DFT results

We ran HSE on Al-site Y paired with Al-site Y in wurtzite AlN (charge -1, spin 1/2, about Cs symmetry, nucleus: Al with 4 N at 1.79 to 1.92 Å, 3.28 Å from the atom with the most spin) (remark: the sign means little, as η is near 1) and found that its quadrupole coupling eQVzz/h of ²⁷Al is 4.68 MHz and its field-gradient asymmetry η is 0.90.

We ran PBEsol on HSE06 geometries on the H interstitial paired with Al-site Y in alpha-Al2O3 (charge 0, spin 1/2, about C1 symmetry, nucleus: Al with 6 O at 1.87 to 1.97 Å and 1 H at 1.91 Å, 1.91 Å from the atom with the most spin) (remark: this charge is never the stable one; the sign means little, as η is near 1) and found that its quadrupole coupling eQVzz/h of ²⁷Al is -1.56 MHz.